Task: estimate the G0W0@r2SCAN (with r2SCAN's spin-orbit coupling added) result for GeSi2O6 (C2/c).
Answer: calculated difference between the direct and fundamental band gaps (G0W0+SOC) 0.04 eV